Task: estimate the LDA result for AlAsGaIn2P3 [Pm] (remark: doubtful: it includes the strain energy of another functional's geometry).
Answer: energy of mixing from In2Ga2P3As and In2Al2P3As in the R3m structure 1.158 meV/atom